First-principles data

[r2SCAN+rVV10] F2 on the bare iridium (111) surface, coverage 0.98 per nm², reacted: split into 2 × F (on Ir), 1 F-F bond opened: net Bader charge on the adsorbate's original atoms = -1.14 e, work function change on adsorption = 0.63 eV
[r²SCAN] N occupying the oxygen site in amorphous 2:1:3 In-Ga-Zn oxide, O site with initial bond lengths O–In 2.10, 2.10, 2.26 Å and O–Zn 2.17 Å, Fermi level at the CBM, chemical potentials from ½N2 and ½O2 (remark: a learned potential made the glass; not checked against measurements, and a related check on crystals missed; a single hole may be bound too weakly; one site in one model): formation energy (charge 0) = 4.75 eV
[r2SCAN on HSE06 geometries] diamond-cubic Ge (space group Fd-3m), vacancy of Ge next to interstitial O, at the measured lattice, charge -1, spin 1/2, about Cs symmetry, nucleus: O with 2 Ge at 1.84 Å, part of the defect, 2.89 Å from the atom with the most spin (remark: probably depends on the cell's size; sensitive to the k-mesh): quadrupole coupling eQVzz/h of ¹⁷O = -8.93 MHz, net spin on the atom (in its Voronoi cell) = 0.032 electrons
[ωB97M-V//ωB97X-D3(BJ)] gas-phase dissociative electron attachment e⁻ + SnCl4(NMe3) → SnCl3(NMe3) + Cl⁻ (remark: not checked against measurements): thermochemical threshold energy at 0 K = -0.22 eV
[r²SCAN] glassy InGaZnO4, O atom (neighbours Ga at 1.85 Å (which has 4 O), Ga at 1.96 Å (5 O), In at 2.16 Å (5 O)), defect-free, melt-quenched sample 1 (remark: not checked against measurements; a learned potential made the glass): initial-state O 1s binding-energy shift (relative to its element's mean in the defect-free film) = 0.43 eV
[GGA-PBEsol] wurtzite GaN with Mg on 4.17% of the cation sites and Zr on 4.17% of the cation sites, stress-free, one quasi-random Ga44Mg2Zr2N48 cell (remark: not checked against measurements): longitudinal sound speed along c at open circuit = 7.68 km/s
[r2SCAN+rVV10] hydroxylated (101) face of α-cristobalite SiO2 with 4.9 OH nm⁻² present as single silanols, band of the wag of CH2 bonded to C and N (mixed with the umbrella of CH3 bonded to C; 3 modes per cell) at the reacting site after the step O-H* + Hf(NEtMe)4 → O-Hf(NEtMe)3* + HNEtMe, in-plane cell area of 1.6 nm² (remark: not checked against measurements; the product may have lower forms): infrared intensity (per cell, field normal to the surface) = 2.8 km/mol
[transition-state theory on ωB97M-V//r2SCAN+rVV10] non-crystalline TiO2 with 4.1 surface OH groups per square nanometer, reaction pyridine → C5H5N(H)* (in which the surface's O-H bond parts, with what it took from the surface in brackets), supercell area 1.46 nm², p_gas = 10 Pa (remark: r2SCAN+rVV10 missed its lab check on sticking probabilities; no saddle was found; one patch of a glass that a learned potential made; the product can fall back, so it assumes a further step that takes 1 s): log10 of the net rate per site in s⁻¹, ignoring competing reactions (150 °C) = 2.9, log10 of the net rate per site in s⁻¹, ignoring competing reactions (250 °C) = -0.1, log10 of the net rate per site in s⁻¹, ignoring competing reactions (350 °C) = -2.2, log10 of the net rate per site in s⁻¹, ignoring competing reactions (450 °C) = -3.7
[B3LYP-D4/C-PCM] second transition state in the aqueous oxidation of the Si-H bond of Si(OSiH3)3-H (a cluster model of silicon's native oxide) by H2O2 with NH3, 3 further explicit waters, etchant at 1 mol/L, its parts already together, multistep oxidation; at this point: H-O forms, Si-H breaks and O-O breaks: Si-H distance (bond to the leaving group) = 1.594 Å, magnitude of the imaginary frequency = 619 cm-1
[rev-vdW-DF2] P/Pt(111) adlayer system with atomic P, in-plane cell area 1.29 nm²: work function (5.4 per nm²) = 5.17 eV, mean Bader charge per adsorbate (5.4 per nm²) = 0.42 e, work function (6.2 per nm²) = 5.14 eV, mean Bader charge per adsorbate (6.2 per nm²) = 0.40 e, work function (7.0 per nm²) = 5.12 eV, mean Bader charge per adsorbate (7.0 per nm²) = 0.39 e
[optB88-vdW//ωB97M-V] gas-phase reaction AlH2I → AlH + HI (remark: the same calculation in ωB97M-V missed its lab check on main-group barriers; the saddle lies below the separated products): activation enthalpy at 298 K (one step) = 211.4 kJ/mol
[r2SCAN+rVV10] AlN(0001) with every outermost Al atom capped, 75% by NH2 and 25% by NH3, MoO2Br2 adsorbed, A = 1.00 nm² per cell (remark: includes a surface proton's move; the polar slab has an unscreened field): change in the cell's dipole moment on adsorption (positive if its positive end points outward) = -1.56 e Å, zero-point correction to the adsorption energy = 0.10 eV, harmonic entropy of adsorption (250 °C, 1 bar) = -212 J/(mol K)
[RPBE] a single Ir adatom on Co(0001) under 3% of biaxial compression (remark: the same calculation in r2SCAN+rVV10 missed its lab check on metal adatoms): adsorption energy from the free atom (negative if bound) = -4.836 eV
[RPBE//rev-vdW-DF2] reaction Ir(EtCp)* + H* → Ir* + EtCpH* on Si-terminated IrSi(011) (axes b < a < c), EtCpH: 1-ethylcyclopentadiene (remark: the saddle is only one stage's, and another may be higher; a much lower path may exist; DFT didn't follow the whole path): activation barrier from the separately adsorbed reactants = 2.92 eV
[r2SCAN+rVV10] Gd-doped wurtzite AlN with Gd on 33.3% of cation sites, (0001)-oriented film at -3% biaxial strain, single Al32Gd16N48 special quasirandom structure: effective coordination number of Al = 3.9, mean bond length of Al = 1.903 Å, effective coordination number of Gd = 4.0, mean bond length of Gd = 2.241 Å, effective coordination number of N = 3.3, mean bond length of N = 1.944 Å
[r2SCAN+rVV10] zinc blende ZnO, unstrained: volume per cation site = 23.38 Å³
[rev-vdW-DF2] conversion of MoNCl4* and H* to MoNCl3* and HCl* on the mixed Mo–N termination of β-Mo2N(001) (remark: the saddle is only one stage's, and another may be higher; DFT didn't follow the whole path; the saddle is mainly another motion than the bond's breaking): Mo-Cl distance in the transition state (breaking bond) = 2.75 Å, Cl-H distance in the transition state (forming bond) = 1.35 Å, magnitude of the transition state's imaginary frequency (rigid slab) = 221 cm-1, net Bader charge on the adsorbate in the transition state = -1.97 e, zero-point correction to the forward barrier = 0.00 eV
[PBEsol (partly with r2SCAN force constants) + T-matrix and Boltzmann transport] β-Si3N4 (space group P63/m), vacancy on Si's site, charge -4, no free-carrier scattering, 1e20 defects/cm³, averaged over directions (remark: the same calculation in r2SCAN missed its lab check on dopants that give free carriers; the defect's scattering is probably a little low; this method makes the pure crystal's conductivity far too high; a lower structure may have been missed; this charge state may not be the stable one): added thermal resistivity at 300 K = 9.2 m K/kW
[RPBE] fcc Rh(111)/CsCl-type RuAl(110) interface, layers bottom-up, 10:5 surface cells, max. strain 2.5%, close-packed directions parallel (remark: the same calculation in r2SCAN missed its lab check; an idealized interface): work of adhesion (between the lower Rh and the upper RuAl) = 3.72 J/m²
[rev-vdW-DF2] CH2C(CH)CH adsorbate on Ru/Si-terminated RuSi(110) in the CsCl structure: shortest bond from adsorbate C to surface Si = 1.84 Å, shortest bond from adsorbate C to surface Ru = 2.07 Å, longest C-H bond length within the adsorbate = 1.11 Å, longest C-C bond length within the adsorbate = 1.46 Å
[transition-state theory on ωB97M-V//r2SCAN+rVV10] non-crystalline Ta2O5 with 4.7 surface OH groups per square nanometer, reaction O-H* + Hf(MeCp)2Me2 → O-Hf(MeCp)Me2* + MeCpH (Hf(MeCp)2Me2 = dimethylbis(methylcyclopentadienyl)hafnium), supercell area 1.27 nm², p_gas = 10 Pa (remark: r2SCAN+rVV10 missed its lab check on sticking probabilities; one patch of a glass that a learned potential made; the slab has a lower form; with estimated vibrations): log10 of the rate constant of the reaction from the adsorbed state in s⁻¹ (250 °C) = -2.4
[scalar-relativistic CCSD(T)] tellurium–barium neutral-atom pair in isolation, lowest state identified, atoms colliding head-on, vs. initial relative kinetic energy (remark: not checked against measurements): distance of closest approach (at 1000 eV) = 0.752 Å, distance of closest approach (at 3000 eV) = 0.538 Å
[BEEF-vdW on rescaled rev-vdW-DF2 geometries] O_Ru defect 2.1 Å beneath the Al/Ru-terminated (110) surface of RuAl, structural relaxation displaces oxygen from the site (remark: the same calculation in rev-vdW-DF2 missed its lab check on pure metals): substitution energy (O taken from gaseous H2O minus H2, Ru returned to solid Ru) = 1.88 eV, segregation energy (from the like site 4.2 Å deep, negative if this site is favored) = -0.78 eV
[r2SCAN+rVV10] fluorinated (111)-oriented slab of bixbyite In2O3 with 3.4 × 10¹⁴ fluorine atoms per cm², ligand transfer F* + Hhfac → hfac* + HF, which hands hfac to a top In atom (originally bonded to 3 O and 3 F), surface area of 1.78 nm² per cell (remark: the ligand ends on another atom): O-In distance in the product between the atoms that were meant to bond = 4.19 Å
[PBEsol on r2SCAN geometries] cadmium monosulfide (CdS) (space group P6_3mc, no. 186), Ca on Cd's site at the I2 stacking fault on (0001), charge state 0 (remark: not checked against measurements): segregation energy (on the site nearest the fault plane, negative if bound) = 0.032 eV, segregation energy (on the lowest site near the fault, negative if bound) = 0.014 eV
[r2SCAN+rVV10] bare NiSi(010), in the setting Pnma, whose b is the shortest axis, in the lower form that is left once adsorbed TaF5 is removed (remark: the thin slab distorts): work function = 4.69 eV
[HSE] polar orthorhombic hafnium(IV) oxide (space group Pca2_1, no. 29), As_i (remark: a lower state may be missing; the host's gap may be too narrow; this method missed its lab check): transition level above valence band (+1/-1) = 3.73 eV, transition level below conduction band (+1/-1) = 2.35 eV
[RPBE on r2SCAN geometries] interstitial Sn in amorphous Ta50C25N25, optimized from starting points in the largest free-volume pockets, avg. over sites (remark: the same calculation in r2SCAN missed its lab check; a learned potential made the glass; other atoms move most in some hops; a lower path may be missing; the glass settled further at some sites; single hops understate the barrier to diffusion): barrier of the easiest single hop = 1.75 eV, solution energy at the easiest hop's saddle (against bulk Sn) = 3.96 eV
[r2SCAN ΔSCF on r2SCAN+rVV10 geometries] bare Mo(110) surface, Al atom (in CH3Al; bonded to C, and to 4 Mo of the surface) of the adsorbed product of the step AlMe2* → AlMe* + Me* (earlier: AlMe3 monomer dissociates at its bond to Me), θ = 0.89 nm⁻² (remark: its lab check passed, but had no case like this; its calibration, in a metal, may not carry over; the product may have lower forms): core-level Al 2p3/2 binding energy (from the Fermi level, calibrated to one measured line) = 71.91 eV
[HSE06 on r2SCAN geometries] amorphous In-Ga-Zn oxide (In:Ga:Zn = 3:1:2), O atom (bonded to 1 In and 2 Zn; 3.54 Å from the defect) at an O vacancy (charge +2; the missing O was bonded to 1 In, 1 Ga and 2 Zn; nearest metals Zn at 2.6 Å, Zn at 2.9 Å, Ga at 3.1 Å, In at 3.1 Å and In at 3.4 Å) (remark: such values missed their lab check; a learned potential made the glass; includes a lasting rearrangement of the glass): quadrupole coupling C_Q of ¹⁷O = 3.74 MHz
[RPBE] L10 PtCd (remark: not checked against measurements): Fermi surface area summed over both spins = 25.9 Å⁻², mean Fermi velocity = 11.2 ×10⁵ m/s, density of states at the Fermi level = 0.289 states/(eV atom)
[HSE] V_O defect in the interface region of a-Al2O3 on a-SiO2, at a depth of 5.2 Å in amorphous Al2O3 from interface 1, 4-fold coordinated by Al (remark: one site in one model; a metastable level; the glass itself may hold the carrier; not converged with the cell's size; this method missed its lab check; includes rebonding): vertical level above valence band of amorphous Al2O3 (charge -1 to -2) = 6.38 eV, relaxation energy after the vertical transition (charge -1 to -2) = 1.61 eV, vertical level above valence band of amorphous Al2O3 (charge -2 to -1) = 3.52 eV, relaxation energy after the vertical transition (charge -2 to -1) = 1.25 eV, mass-weighted displacement ΔQ between the charge states (-1/-2) = 7.8 amu^½ Å